Simulation summary

1. adsorbed N atom on the Ru(10-11) surface, 1.5 N atoms/nm², most stable site: rev-vdW-DF2 ν_min(N) (lowest of 3 modes, fixed host) 323 1/cm, middle of the three vibrational frequencies of N (host atoms fixed) 366 1/cm, frequency ν of the stiffest of the three localized N modes with the host held fixed 410 1/cm
2. niobium trialuminide (space group I4/mmm), N bound to the Nb vacancy, N next to 5 Al: r²SCAN energy quantum of the softest of the three localised nitrogen vibrations with the host held fixed 31 meV, N vibrational energy ħω (middle of three modes, frozen host lattice) 69 meV, vibrational quantum hν of N in a rigid host (stiffest of three modes) 69 meV
3. Ta(CH2)(CH3)2Cl2 + CH4 abstraction channel of the gas-phase Ta(CH3)3Cl2 + CH3 reaction: ωB97X-D3(BJ) r(C–H) of the reacting bond in the first reactant 1.10 Å, MBO of the reacting C–H bond in reactant 1 0.93, q_Hirshfeld(Ta) in the first reactant 0.68 e, Hirshfeld charge of the reaction-site C atom in the first reactant -0.27 e
4. HfO2 (space group Pca21), F on O's site next to Si on Hf's site, charge 0, spin 1/2, on the O site with 3 Hf at a mean 2.10 Å, about C1 symmetry, nucleus: O with 1 Si at 1.69 Å and 2 Hf at 2.17 to 2.34 Å, 1.69 Å from the atom with the most spin: HSE (remark: this charge is never the stable one; the electron may be partly the host's own) ¹⁷O isotropic hyperfine coupling constant -80.3 MHz, ¹⁷O dipolar hyperfine coupling T (A∥ = a_iso + 2T) -11.1 MHz, eQV_zz/h at the ¹⁷O nucleus -3.92 MHz, electric field gradient asymmetry parameter 0.80, atomic spin population (Voronoi partitioning) 0.071 electrons, PAW-sphere s spin population of the atom 0.009 electrons
5. intermediate on the aqueous H2O2 oxidation pathway for the In-As bond of the InCl2(H2O)-AsH2 cluster representing InAs, 3 further explicit waters, etchant at 1 mol/L, multistep oxidation; at this point: with the bond whole and no new group other than water on the metal after the oxidant has split: ωB97M-V/SMD//B3LYP-D4 Wiberg bond index of the In–As bond to the leaving group 0.47
6. aqueous-phase oxidation of the Ge-Ge bond of GeH(OH)2-GeH3 (Ge cluster model) by H2O2 + HF, 3 further explicit waters, etchant at 1 mol/L, its parts already together, an alternative to the lowest path found, multistep oxidation: r²SCAN-D4/SMD//B3LYP-D4 (remark: this method missed its lab check; ωB97M-V's barriers for Ge and SiGe are far above those from measured etch rates) Gibbs free energy barrier at 25 °C (largest rise from the reactants or any preceding minimum) 91.7 kJ/mol
7. clean wz-ZnO(10-10) surface, Hf atom (bonded to 4 Cl, and to 2 O of the surface) of intact adsorbed HfCl4, coverage 0.75 per nm²: PBEsol ΔSCF on r²SCAN+rVV10 geometries (remark: its lab check passed, but had no case like this; its calibration, in a metal, may not carry over; less sure, as electrons probably drifted into a level that the hole pulls down; less sure for a transition metal in a compound) Hf 4f7/2 binding energy (referenced to the vacuum level of the adsorbate-free surface, calibrated to one measured line) 22.24 eV
8. the reaction cyclo[CCH(O)CH2CH2CCHCHCH2]* + O* → cyclo[CCH(O)CH2CH2CCHCHCH]* + OH* on Rh(100): optB88-vdW//rev-vdW-DF2 (remark: not checked against measurements) reaction energy at infinite separation of the adsorbed species -0.32 eV
9. otherwise clean α phase of the c(4×4) reconstruction of GaAs(001), reaction AsH3(g) + Cl* → AsH2* + HCl(g) (exchange with a surface group; the molecule's H atom bonds to the surface group's Cl atom, and the rest of the molecule stays on the surface) at a surface Ga atom, a neighbouring As bears H, the dimer is the middle one of its block, 1.28 nm² cell: rev-vdW-DF2//r²SCAN+rVV10 (remark: not checked against measurements; a lower path may exist; the barrier may be largely the molecule's release from another site) forward reaction barrier from the adsorbed state 1.38 eV, TS energy vs. separated reactants 0.84 eV, Ea,rev (from adsorbed products) 0.26 eV
10. hafnium(IV) sulfide (space group P-3m1), 1T polytype, in tension along [2-1-10], other stresses relaxed: rev-vdW-DF2 (remark: past the first instability in r2SCAN+rVV10) true stress at 25% tensile strain 17.3 GPa
11. surface reaction Al(CH3)2Cl* → Al(CH3)2* + Cl* over NiAl(110) (Al/Ni termination) at an acac coverage of 2.4 per nm², 1.64 nm² cell, acac: acetylacetonate: harmonic transition-state theory on RPBE//rev-vdW-DF2 (remark: the saddle has no imaginary mode on a rigid slab; may be too fast, as any rise to the separated fragments isn't counted) log10 γ (reaction probability per gas-phase collision with the surface, no blocking by the layer, 300 °C) -11.7
12. cation–anion codoped Pca2₁ Hf0.5Zr0.5O2 (Al on 6.25% of cation sites, Cl on 3.12% of anion sites), stress-free, one quasi-random Hf15Zr15Al2O62Cl2 cell, single domain, axis 1 the long one and 3 along the polarization as counted from fluorite: DFT-LDA (remark: not checked against measurements) C44 87 GPa, C55 77 GPa, C66 117 GPa